AgAuS (C2/m) by r2SCAN+rVV10 → heat of formation -0.10 eV atom⁻¹
V2SiS (P-6m2) by DFT (PBE) → heat of formation -0.64 eV atom⁻¹
Ti5Mn7H3 (P3) by r2SCAN meta-GGA → heat of formation -0.17 eV atom⁻¹
TlFeF4 (I41/a) by DFT (PBE) → heat of formation -2.07 eV atom⁻¹